Computed values

| Compound | Method | Remark | Jump rate per path in the next-easiest direction after the easiest at 25 °C [s⁻¹] | Jump rate per path in the next-easiest direction after the easiest at 100 °C [s⁻¹] | Jump rate per path in the next-easiest direction after the easiest at 250 °C [s⁻¹] | Jump rate per path in the next-easiest direction after the easiest at 400 °C [s⁻¹] |
|---|---|---|---|---|---|---|
| a single Ir adatom on bare AlN(10-10) | transition-state theory on rev-vdW-DF2 with r2SCAN+rVV10's prefactor | the same calculation in r2SCAN+rVV10 missed its lab check on barriers; assumes that the spin changes freely along the path | 1.3e-14 | 2.8e-09 | 0.0033 | 7.5 |